DFT results

[r2SCAN+rVV10 with HSE06 band edges] InSb, iron at an interstitial site (remark: an unsure finite-size correction; a lower state may be missing; spin-orbit coupling matters here, and is left out; less sure for a partly filled d or f shell; a charge may not be stable; this method missed its lab check): trap level E_t − E_v (2+/+) = 0.03 eV, trap depth E_c − E_t (2+/+) = 0.33 eV
[G0W0 from r2SCAN + r2SCAN relaxation energies] HfZrO4 [P21], As on O's site, an ordered alloy, on the 2a site with 2 Zr + 1 Hf + 1 O neighbours at a mean 2.21 Å (remark: a charge may not be stable; the host's gap may be too narrow; not converged with the cell's size; not checked against measurements): trap level E_t − E_v (+/0) = 3.31 eV, trap level E_t − E_v (0/-) = 3.38 eV
[dielectric-dependent range-separated hybrid r2SCAN] substitutional defect Al_Mo in an unsupported 2H-MoTe₂ sheet one monolayer thick (remark: such values missed their lab check): trap level E_t − E_v (-/2-) = 1.64 eV, trap depth E_c − E_t (-/2-) = 0.26 eV, defect level ε(-1/-2) with respect to the vacuum level = -3.76 eV
[HISS] bixbyite In₂O₃ [Ia3̄], bismuth incorporated on the indium sublattice, on In bonded to 6 O at 2.19 Å on average, magnetization 0 μB per cell at charge +2 and 1 μB per cell at charge +1, not the lowest-energy form at charge +2 (remark: this method missed its lab check): trap level E_t − E_v (2+/+) = 2.26 eV, trap depth E_c − E_t (2+/+) = 1.29 eV
[r2SCAN with HSE06 band edges] diamond-cubic Ge [Fd-3m], Cu on Ge's site (remark: an unsure finite-size correction; spin-orbit coupling matters here, and is left out; less sure for a partly filled d or f shell; this method missed its lab check): trap level E_t − E_v (-/2-) = 0.27 eV, trap depth E_c − E_t (-/2-) = 0.49 eV; vs experiment: Ge (Fd-3m): defect level above the valence band 330 meV, or 0.33 eV (single crystal, for Cu, acceptor, -/-- transition), defect level below the conduction band 0.26 eV (for Cu, substitutional acceptor, 2-/3-, Hall vs temperature)
[DFT-HSE06] beta-Si3N4 [P63/m], interstitial Ta (remark: a lower state may be missing; spin-orbit coupling matters here, and is left out; less sure for a partly filled d or f shell; the host's gap may be too narrow; this method missed its lab check): trap level E_t − E_v (0/-) = 5.20 eV, trap depth E_c − E_t (0/-) = 0.57 eV
[r2SCAN with HSE06 band edges + a polaron self-interaction correction] Pb2ZrTiO6 [R3m], Ge on Ti's site (remark: may be too deep; a charge may not be stable; the host's gap is unsure): trap level E_t − E_v (+/0) = 0.08 eV, trap depth E_c − E_t (+/0) = 3.80 eV
[HSE06 on r2SCAN geometries] interstitial ruthenium impurity in amorphous hydrogenated carbon (a-C:H, 36% H), ground-state site in each structural model, averaged over models (remark: not checked against measurements; the glass is a bond-switching model; inside a band): trap level E_t − E_v (2+/+) = -0.84 eV
[DFT-HSE06] MgO, phosphorus at an interstitial site (remark: a lower state may be missing; the host's gap may be too narrow; this method missed its lab check): trap level E_t − E_v (0/-) = 3.85 eV, trap depth E_c − E_t (0/-) = 2.68 eV
[DFT-r2SCAN] C [Fd3̄m], substitutional antimony impurity, spin magnetic moments of 0 and 1 μB in charge states +1 and 0, respectively (remark: one charge would lose its carrier to a band; depends on the cell's size; this method missed its lab check): trap level E_t − E_v (+/0) = 4.36 eV, trap depth E_c − E_t (+/0) = 0.00 eV
[DD-RSH-CAM] zinc blende GeSi [F4̄3m], rhodium incorporated on the silicon sublattice (remark: less sure for a partly filled d or f shell): trap level E_t − E_v (+/0) = 0.38 eV, trap depth E_c − E_t (+/0) = 0.63 eV, trap level E_t − E_v (0/-) = 0.75 eV, trap depth E_c − E_t (0/-) = 0.26 eV
[DFT-r2SCAN] ZnO, manganese incorporated on the zinc sublattice, spin magnetic moments of 4 and 5 μB in charge states +1 and 0, respectively (remark: this method missed its lab check): trap level E_t − E_v (+/0) = 0.57 eV, trap depth E_c − E_t (+/0) = 0.68 eV
[DFT-HSE06] hexagonal La₂O₃ [P3̄m1], carbon incorporated on the oxygen sublattice, most stable geometry for each charge state (remark: not checked against measurements): trap level E_t − E_v (-/2-) = 3.64 eV, pressure derivative of the (-1/-2) level position above the valence-band maximum = 24 meV/GPa, rate of change with pressure of E_C − E_T for the (-1/-2) level = -19 meV/GPa
[DFT-r2SCAN] AlN, rhenium incorporated on the aluminum sublattice, most stable geometry for each charge state (remark: not checked against measurements): trap level E_t − E_v (+/0) = 2.71 eV, pressure derivative of the (+1/0) level position above the valence-band maximum = -1 meV/GPa, rate of change with pressure of E_C − E_T for the (+1/0) level = 43 meV/GPa
[DD-RSH-CAM] ScAl₇N₈ [Cm], molybdenum at an interstitial site, chemically ordered alloy (remark: a lower state may be missing; less sure for a partly filled d or f shell; an unsure finite-size correction; this method missed its lab check): trap level E_t − E_v (5+/3+) = 1.35 eV, trap depth E_c − E_t (5+/3+) = 4.66 eV
[DFT-r2SCAN] Si, complex formed by a single vacancy and fluorine at an interstitial site, spin magnetic moments of 0 and 1 μB in charge states +1 and 0, respectively (remark: this method missed its lab check): trap level E_t − E_v (+/0) = 0.20 eV, trap depth E_c − E_t (+/0) = 0.57 eV